First-principles data

When TaTi [P4/nmm] (-3% biaxial strain in the (100) plane) is calculated with DFT (r2SCAN), the density of states within about 0.2 eV of the Fermi energy is 1.788 states/eV per atom, the mean Fermi speed is 3.320 10⁵ m/s, the total energy per atom referenced to zero strain is 15.42 meV/atom and the mean in-plane normal stress in the tension-positive convention is -3.831 GPa. We ran DFT-PBEsol on NbCu7 [Fm-3m] (remark: doubtful: a missing or small moment may come from starting with too little spin, or none) and found that its density of states within about 0.2 eV of the Fermi energy is 1.012 states/eV per atom and its largest on-site spin moment is 0.000 Bohr magnetons. We ran DFT-PBEsol on AlSc₃O [No. 221] (+1.5% equibiaxial strain in (111)) and found that its density of states within about 0.2 eV of the Fermi energy is 0.664 states/eV per atom, its total energy per atom referenced to zero strain is 4.969 meV/atom and its mean in-plane normal stress in the tension-positive convention is 3.281 GPa. We ran DFT (LDA) on AuMo₄GeC₂ [No. 187] and found that its density of states within about 0.2 eV of the Fermi energy is 0.561 states/eV per atom. We ran DFT (r2SCAN) on BaRh3Zn2 [P6/mmm] (-1.2% biaxial strain in the (0001) plane) (remark: doubtful: the average over energy may be far from the value at the Fermi level itself, and can even change the other way) and found that its density of states within about 0.2 eV of the Fermi energy is 0.976 states/eV per atom. When In₃AgNiRh [No. 38] (+2% biaxial strain in (001), no Poisson relaxation) is calculated with DFT (r2SCAN), the density of states within about 0.2 eV of the Fermi energy is 0.428 states/eV per atom and the mean in-plane normal stress in the tension-positive convention is 4.968 GPa. When V3Co [Pm-3n] (+1% uniaxial strain along [110]) is calculated with DFT-PBEsol (remark: doubtful: the average over energy may be far from the value at the Fermi level itself, and can even change the other way), the density of states within about 0.2 eV of the Fermi energy is 0.775 states/eV per atom. We ran MGGAC on SnNi₆Sr₂ [No. 12] (+0.5% [100] uniaxial strain) and found that its density of states within about 0.2 eV of the Fermi energy is 0.808 states/eV per atom. We ran DFT (r2SCAN) on Al₄Ni₅W [No. 123] (-3% equibiaxial strain in (001)) and found that its density of states within about 0.2 eV of the Fermi energy is 0.563 states/eV per atom and its mean in-plane normal stress in the tension-positive convention is -5.260 GPa. When Sc2PtCu2 [I4/mmm] (-2.4% uniaxial strain along [110]) is calculated with rMS-RPBEl, the density of states within about 0.2 eV of the Fermi energy is 0.372 states/eV per atom. When Sn₃FeSr [No. 107] is calculated with DFT (r2SCAN), the density of states within about 0.2 eV of the Fermi energy is 0.587 states/eV per atom, the spin polarisation in the vicinity of the Fermi level is -41.75 % and the largest on-site spin moment is 2.379 Bohr magnetons. We ran rev-vdW-DF2 on Cd₂PdY₃ [No. 164] and found that its density of states within about 0.2 eV of the Fermi energy is 0.634 states/eV per atom. When NiZr₃O [No. 63] (-2% equibiaxial strain in (001)) is calculated with DFT (r2SCAN), the density of states within about 0.2 eV of the Fermi energy is 0.623 states/eV per atom, the total energy per atom referenced to zero strain is 13.45 meV/atom and the mean in-plane normal stress in the tension-positive convention is -6.761 GPa. We ran optPBE-vdW on FeCo2Sn [P4/mmm] (-0.8% biaxial strain in the (001) plane) and found that its density of states within about 0.2 eV of the Fermi energy is 0.890 states/eV per atom, its mean Fermi speed is 2.471 10⁵ m/s, its spin polarisation in the vicinity of the Fermi level is -53.06 %, its largest on-site spin moment is 2.803 Bohr magnetons, its total energy per atom referenced to zero strain is 1.016 meV/atom and its mean in-plane normal stress in the tension-positive convention is -0.921 GPa. We ran TASK on 1T-TiTe2 [P-3m1] (+0.5% uniaxial strain along [11-20]) and found that its density of states within about 0.2 eV of the Fermi energy is 0.356 states/eV per atom and its mean Fermi speed is 3.909 10⁵ m/s. When MnTiSb [No. 129] (+3.38% shear deformation between [001] and [100]) is calculated with DFT (LDA), the density of states within about 0.2 eV of the Fermi energy is 0.548 states/eV per atom.